DFT results

## diamond cubic Si, Ti interstitial (Ti_i), charge +1, spin 3/2, about Td symmetry, nucleus: Si with 4 Si at 2.33 to 2.42 Å and 1 Ti at 2.47 Å, 2.47 Å from the atom with the most spin, mean of 4 alike
r²SCAN on HSE06 geometries results
remark: the isotropic part lacks core polarization
A_iso(²⁹Si): 9.26 MHz
anisotropic part b of the silicon-29 hyperfine interaction (where A∥ = a + 2b): -1.15 MHz